Simulation summary

According to r²SCAN, an O vacancy with added 2 H near the interface of amorphous Al2O3 on amorphous InGaZn4O7 (0.1 Å into the amorphous Al2O3 from interface 1) (remark: one site in one model; the passivant doesn't stay bonded at the defect; this method missed its lab check) has a O-H bond length (charge state +4) of 0.985 Å, a harmonic O-H stretch wavenumber (charge state +4) of 3314 cm-1, an anharmonic O-H stretch wavenumber (charge state +4) of 2991 cm-1, a harmonic O-D stretch wavenumber (charge state +4) of 2413 cm-1 and an anharmonic O-D stretch wavenumber (charge state +4) of 2244 cm-1.

According to r²SCAN, a V_O + NH complex near the a-HfO$_{2}$/a-In$_{2}$O$_{3}$ interface (5.4 Å from interface 1 on the amorphous HfO$_{2}$ side) (remark: one site in one model; the passivant doesn't stay bonded at the defect; this method missed its lab check) has a O-H bond length (charge state +4) of 0.975 Å, a harmonic O-H stretch wavenumber (charge state +4) of 3558 cm-1, an anharmonic O-H stretch wavenumber (charge state +4) of 3334 cm-1, a harmonic O-D stretch wavenumber (charge state +4) of 2590 cm-1 and an anharmonic O-D stretch wavenumber (charge state +4) of 2471 cm-1.

At the r²SCAN level, an O vacancy with added 2 H near the interface of amorphous HfO2 on amorphous In3GaZn2O8 (0.5 Å into the amorphous In3GaZn2O8 from interface 2) (remark: one site in one model; the passivant doesn't stay bonded at the defect; the defect moves or rebonds away from this site; its depth differs with its charge; this method missed its lab check) shows a O-H bond length (charge state +4) of 0.978 Å, a harmonic O-H stretch wavenumber (charge state +4) of 3495 cm-1, an anharmonic O-H stretch wavenumber (charge state +4) of 3267 cm-1, a harmonic O-D stretch wavenumber (charge state +4) of 2545 cm-1 and an anharmonic O-D stretch wavenumber (charge state +4) of 2424 cm-1.

According to r²SCAN, defect complex V_O + 2 H near the heterointerface of an amorphous HfO$_{2}$ film on amorphous InGaZn$_{4}$O$_{7}$ (5.4 Å from interface 1 on the amorphous HfO$_{2}$ side) (remark: one site in one model; the passivant doesn't stay bonded at the defect; the defect moves or rebonds away from this site; this method missed its lab check) has a O-H bond length (charge state +4) of 1.001 Å, a harmonic O-H stretch wavenumber (charge state +4) of 2988 cm-1 and a harmonic O-D stretch wavenumber (charge state +4) of 2175 cm-1.

According to r²SCAN, O vacancy with added H near the amorphous SiO$_{2}$/amorphous InGaZnO$_{4}$ interface (model 2) (0.5 Å from interface 2 on the amorphous InGaZnO$_{4}$ side) (remark: one site in one model; the passivant doesn't stay bonded at the defect; this method missed its lab check) has a O-H bond length (charge state +3) of 0.978 Å, a harmonic O-H stretch wavenumber (charge state +3) of 3486 cm-1, an anharmonic O-H stretch wavenumber (charge state +3) of 3229 cm-1, a harmonic O-D stretch wavenumber (charge state +3) of 2538 cm-1 and an anharmonic O-D stretch wavenumber (charge state +3) of 2403 cm-1.